Computed values

At the HSE06 + transition-state theory with a kT/h prefactor level, an O vacancy near the interface of SiO₂ on Si-strained Si₀.₇₅Ge₀.₂₅(001) (5.7 Å into the amorphous SiO2 from interface 1, total charge 0, reaction: Si-Si + HF → Si-F + H-Si) (remark: one path at one site in one model; an end point may not be fully relaxed; not checked against measurements) shows a base-10 logarithm of the reverse rate constant (s⁻¹) including zero-point energy at 125 °C of -34.7 and a base-10 logarithm of the reverse rate constant (s⁻¹) including zero-point energy at 400 °C of -15.0.